Computed values

* W$_{3}$Si in P4$_{2}$/nbc: MACE-MPA-0 (machine-learned potential) cell volume per atom 14.9 Å^3/atom
* MoP in I4$_{1}$md: PET-OMat-S (machine-learned potential) heat of formation -0.64 eV per atom
* rock-salt TiN in Fm-3m, +1.5% biaxial strain in the (001) plane: GFN1-xTB (tight binding) (remark: without LO-TO splitting) maximum zone-center phonon frequency (no LO-TO splitting) 315 cm⁻¹
* ZrNbF$_{6}$ in Fm-3m: DFT-PBEsol cell volume per atom 17.5 Å^3/atom